First-principles data

At the rVV10 level, tetragonal EuRuAs (P4/nmm) shows an electronic density of states near the Fermi level (within about 0.2 eV) of 1.361 states/eV per atom, an electron spin polarization in an energy window around E_F of 43.39 %, a G_H of 42.37 GPa, an E_Hill of 106.6 GPa, a c11 of 147.4 GPa and a c12 of 53.19 GPa. According to DFT (PBEsol), orthorhombic Mn3Pt2PdNi2 (Pmmm) has a calculated density of 12.30 g cm⁻³, a mean nearest-neighbour (NN) spacing of 2.604 Å, a lattice parameter a of 3.573 Å, a unit-cell parameter b of 3.821 Å, a unit-cell edge length c of 7.704 Å and an average distance from the Mn site to its 12 nearest neighbors of 2.652 Å. At the DFT (PBEsol) level, tetragonal Y2FeAu (P4/mmm) (biaxially strained by +1.5% in the (001) plane, cell otherwise fixed) shows a mean nearest-neighbour (NN) spacing of 2.973 Å, a shortest bond length from Au to its first coordination sphere of 3.074 Å and a distance from gold to the furthest atom in its first coordination sphere of 3.494 Å. At the HSE06 hybrid DFT level, orthorhombic Sc3HfN4 (Cmmm) shows a calculated energy band gap of 0.00 eV.